Simulation summary

the VIrCuGa (110) surface [F-43m, No. 216] (thickness t = 10.5 Å) was studied in PBEsol, where its electron work function equals 4.8 eV.

Within PBEsol, the FePtCu2 (110) surface [P4mm, No. 99] (thickness t = 9.5 Å) is found to have an electron work function of 4.9 eV.

A (100)-cut slab of VTaC2 (roughly 13 Å in thickness, outermost V sites occupied by W) was studied in HSE06, where its electron work function equals 4.0 eV.

the Ru2CoNi (11-20) surface [R-3m, No. 166] (thickness t = 6.5 Å) was studied in PBEsol, where its electron work function equals 4.6 eV.

the La4YCu5 (110) surface [P4/mmm, No. 123] (thickness t = 5.0 Å) was studied in HSE06, where its electron work function equals 2.7 eV.

the Hf3TaNi2 (110) surface [Fmm2, No. 42] (thickness t = 4.4 Å) was studied in HSE06, where its electron work function equals 3.9 eV.

Within PBEsol, the (100) surface of Ti4NbGa3 [I4/mmm] (4.4 Å film) is found to have an electron work function of 4.2 eV.

the Ag3CuIn (100) surface [Pnma, No. 62] (thickness t = 3.5 Å) was studied in r2SCAN, where its electron work function equals 4.2 eV.

A neutral I vacancy (site 1 of 2) in a sheet of TaOI2 (32-atom cell) was studied in r2SCAN+D3(BJ)-ATM (remark: doubtful), where its electron work function equals 3.8 eV.

Within vdW-DF-cx, the Nb4V2Mo3 (11-20) surface [P-3m1, No. 164] (thickness t = 4.5 Å) is found to have an electron work function of 4.1 eV.

the LaCo2Ga5 (010) surface [Immm, No. 71] (thickness t = 10.2 Å) was studied in MS-B86bl, where its electron work function equals 3.9 eV.

Within r2SCAN, the U2N3 (10-11) surface [P-3m1, No. 164] (thickness t = 8.3 Å) is found to have an electron work function of 3.4 eV.

Within WC, the Ti4Mo3 (10-11) surface [R-3m, No. 166] (thickness t = 11.3 Å) is found to have an electron work function of 2.7 eV.

Within PBEsol, the TiCoPtGa (100) surface [I-4m2, No. 119] (thickness t = 7.7 Å) is found to have an electron work function of 4.4 eV.

Within PBEsol, the LaNi2In (11-20) surface [R-3m, No. 166] (thickness t = 6.6 Å) is found to have an electron work function of 3.6 eV.

Within PBEsol, the FeCo2Ni (11-20) surface [R3m, No. 160] (thickness t = 4.9 Å) is found to have an electron work function of 4.4 eV.

Within r2SCAN, a (0001)-cut slab of Mg4PdZn2 (with a thickness of about 7 Å, orientation given in the ordered crystal's own axes) (remark: doubtful) is found to have an electron work function of 3.4 eV.

the BaCaSb (100) surface [P4/nmm, No. 129] (thickness t = 9.9 Å) was studied in HSE06, where its electron work function equals 2.7 eV.

The (110) surface of FeNiCu2 [P4mm] (7.1 Å film) was studied in PBEsol, where its electron work function equals 4.7 eV.

Within r2SCAN, a (10-10)-cut slab of CoAuSn4 (~8 Å slab cut parallel to {211} of the cubic parent structure, with In occupying the outermost Sn sites) (remark: doubtful: a label or description may not fit the structure that was computed) is found to have an electron work function of 4.3 eV.

the LaPdIn2 (001) surface [Cmcm, No. 63] (thickness t = 11.2 Å) was studied in PBEsol, where its electron work function equals 3.9 eV.

The (100) surface of Cs2OsCl5Br [I4mm] (3.6 Å film) was studied in PBEsol, where its electron work function equals 5.0 eV.

Within r2SCAN, a neutral Se vacancy (site 2 of 3) in a sheet of Hf2SSe3 (36-atom cell) is found to have an electron work function of 4.7 eV.

the Ru5Ir6Co (001) surface [Immm, No. 71] (thickness t = 17.0 Å) was studied in r2SCAN, where its electron work function equals 5.2 eV.

Within HSE06, the Mn3Ge (10-11) surface [P6_3/mmc, No. 194] (thickness t = 15.0 Å) (remark: doubtful) is found to have an electron work function of 3.9 eV.

the LuCuAs2 (100) surface [P4/nmm, No. 129] (thickness t = 7.6 Å) was studied in r2SCAN, where its electron work function equals 4.2 eV.

Within HSE06, the Sr4CaZn (110) surface [P4/mmm, No. 123] (thickness t = 11.1 Å) is found to have an electron work function of 2.7 eV.

the CrCoB (110) surface [Fmmm, No. 69] (thickness t = 3.5 Å) was studied in PBEsol+SOC (remark: doubtful), where its electron work function equals 4.3 eV.

A (100) film of IrNi4 (about 8 Å thick ({310} on the underlying cubic axes), with Fe for the outermost Ni) was studied in r2SCAN (remark: doubtful), where its electron work function equals 4.5 eV.

Within LDA, the Ag2Al3 (10-11) surface [R-3m, No. 166] (thickness t = 7.6 Å) is found to have an electron work function of 4.3 eV.

Within HSE06, the Pt4Ni (110) surface [I4/m, No. 87] (thickness t = 8.6 Å) (remark: doubtful) is found to have an electron work function of 5.3 eV.

Within WC, a (10-11)-cut slab of Ta7Cr6 (≈8-Å-thick layer) is found to have an electron work function of 3.7 eV.